Computed values

In on Al sites at the (211) twin boundary in θ-CuAl₂, substituting on the most compressed Al site, one solute atom per 0.74 nm²; DFT (r2SCAN) (remark: not checked against measurements); E_seg relative to a substitutional site in bulk CuAl₂ (negative if bound) 0.09 eV